[r2SCAN on r2SCAN+rVV10 geometries] (0001) face of beta-Si3N4 bearing 6.0 OH and 6.0 NH species per square nanometre, N atom (in C12H33N4Zr; bonded to H, 2 C and Zr; donating an H bond to O) of reacted Zr(NEtMe)4 (turned into C12H33N4Zr (with H from the slab, on O)), surface coverage 0.67 nm⁻² (remark: the surface is metastable, as it has a lower form; other products may be lower): net Bader charge of the nitrogen atom in the ground state = -1.21 e, Bader charge on N in the core-hole state, including the charge of the hole = -1.22 e, increase in the adsorbate's Bader electron population with the core hole (an overestimate of the charge transfer) = 0.08
[binary-encounter-Bethe (BEB) theory on G0W0 levels//ωB97X-D3(BJ)] gaseous ZnCl(OSiH3), name: chloro(siloxo)zinc (remark: not checked against measurements): total cross section for ionization by electron impact at 100 eV = 11.3 Å², total cross section for ionization by electron impact at 200 eV = 9.44 Å², total cross section for ionization by electron impact at 500 eV = 5.92 Å², total cross section for ionization by electron impact at 1000 eV = 3.73 Å²
[LAK ΔSCF on r2SCAN geometries] orthorhombic Hf0.5Zr0.5O2 between W(001) electrodes with 6.0 more O per nm², O atom (bonded to 2 W at 2.02 to 2.12 Å, 1 Zr at 2.17 Å and 1 La at 2.49 Å; bonded to the added La; 1.4 Å outside the electrode's outer plane that the polarization points towards) at La on Zr's site (2.7 Å into the orthorhombic Hf0.5Zr0.5O2 from the electrode's outer plane that the polarization points towards) in a stack (remark: atoms' shifts narrowly missed their lab check; one small model of the interface; the stack has a lower, rebuilt form; includes a wider rearrangement of the stack; the oxide's binding energies are probably too high): O 1s CEBE (zero at EF, scale calibrated to one measured line) = 530.42 eV
[optB88-vdW//rev-vdW-DF2] surface reaction HCOOH* → HCO* + OH* on Ir(111) precovered with 1.9 (Cp)/nm², surface cell area 1.61 nm² (remark: the same calculation in rev-vdW-DF2 missed its lab check on clean surfaces' barriers; the layer has a lower arrangement that the search missed; any barrier to entering the layer is left out): apparent activation barrier, referenced to the gas-phase reactant = -0.35 eV
[harmonic transition-state theory on r2SCAN+rVV10//rev-vdW-DF2] SiH2Cl2(ad) → SiHCl2(ad) + H(ad) on RuSi(110) (CsCl prototype, Ru/Si-terminated) with CO precoverage 6.2 nm⁻², surface cell area 0.97 nm² (remark: the same calculation in rev-vdW-DF2 missed its lab check on clean surfaces' barriers): lg(k_fwd/s⁻¹) at 200 °C = 6.7, lg(k_fwd/s⁻¹) at 300 °C = 7.8, lg(k_fwd/s⁻¹) at 400 °C = 8.6, log10 of the reverse rate constant in s⁻¹ at 300 °C, per site at unit coverages = 3.4, log10 of the reactive uptake coefficient at 300 °C, excluding site blocking by the layer = 0.0
[r2SCAN] CuAl2 (I4/mcm), free-standing 1.12 nm thick (101) film, 18 atomic layers, both faces Al-terminated and cut 0.34 Å above the next Cu layer, with 4.3 H atoms/nm² adsorbed in an ordered layer on the top face, 300 K, current along [1-1-1], by projection on atomic spheres: layer-resolved ballistic conductance fraction (layer 18 from the top, Al plane) = 3.7 %
[PBEsol on r2SCAN geometries] gold dialuminide (Fm-3m), Y_Au defect (remark: not checked against measurements): heat of solution of yttrium (references: bulk Y and bulk Au) = 3.02 eV
[HISS + transition-state theory with a kT/h prefactor] SiO2/Si(001) interface, Si dangling bond (backed by three Si, a centre of the Pb family) near the interface, 0.9 Å into the Si from interface 1, total charge 0, reaction: Si-H + HF → Si-F + H2 (remark: one path at one site in one model; not checked against measurements): log10 of the ZPE-corrected forward rate constant in s⁻¹ at 125 °C = -6.3, log10 of the ZPE-corrected forward rate constant in s⁻¹ at 400 °C = 1.8, log10 of the ZPE-corrected reverse rate constant in s⁻¹ at 125 °C = -17.9, log10 of the ZPE-corrected reverse rate constant in s⁻¹ at 400 °C = -5.1
[PBEsol ΔSCF on r2SCAN+rVV10 geometries] Ru(0001) with one hcp-bound O atom per four top-layer Ru atoms (2×2 periodicity), surface O atom (bonded to Ru, and to Si of the adsorbate; 0.9 Å above the adsorbate-free surface's top heavy atom) beside the adsorbed product of the step Si2Cl6 → SiCl3* + SiCl3* (SiCl3 = trichlorosilyl), surface coverage 0.99 nm⁻² (remark: its lab check passed, but had no case like this; the product may have lower forms): binding energy of the O 1s photoemission line (zero at the Fermi level, calibrated using one measured line) = 530.34 eV
[B3LYP-D4/C-PCM] second transition state in the aqueous cleavage of the Si-O bond of SiF-O at a corner of the prism Si6O9, on the edge between its two triangles, whose other corners bear H (a cluster model of SiO2) by H3PO4, 3 further explicit waters, etchant at 1 mol/L, associative path; at this point: Si-O forms and H transfer: r(Si–O_leaving) = 1.674 Å, absolute value of the imaginary frequency = 124 cm⁻¹, incipient Si–O bond length = 3.223 Å, angle between the forming bond and the leaving-group bond = 172 deg
[optB88-vdW on rev-vdW-DF2 geometries] pristine (110) surface of rutile SnO2, ordered monolayer of the thiol C7H8S (R-SH → RS* + H*, R = benzyl, H* on a surface anion), coverage 2.33 molecules nm⁻², 1 per surface cell (remark: this kind of calculation missed its lab check; sensitive to the slab's thickness; such changes were mostly too negative): work function shift ΔΦ on coating (vacuum-level step, excluding band bending) = -0.93 eV
[PBEsol ΔSCF on HSE06 geometries] SiO2/Si0.75Ge0.25(110) strained to Si, Si atom (bonded to 1 P at 2.34 Å, 2 Si at 2.35 to 2.36 Å and 1 Ge at 2.45 Å; bonded to the added P; 0.8 Å into the Si0.75Ge0.25 from the interface) at a Si dangling bond (backed by two O and one Si) with P in place of the Si (charge 0; 1.5 Å into the amorphous SiO2 from the interface) in a stack (remark: atoms' shifts narrowly missed their lab check; one small model of the interface; the frozen core made Si's shifts 12% too large in test molecules): Si 2p CLS vs. the mean BE in the defect-free Si0.75Ge0.25 interior = -0.13 eV, initial-state contribution to the Si 2p core-level shift relative to the mean line position inside defect-free Si0.75Ge0.25 = -0.23 eV, core-hole relaxation part of the Si 2p chemical shift with respect to the mean line inside the defect-free Si0.75Ge0.25 = 0.10 eV